r²SCAN+rVV10 predicts that hexagonal BaPdIn (space group P-6m2) has a mean atomic volume of 30 Å³ per atom.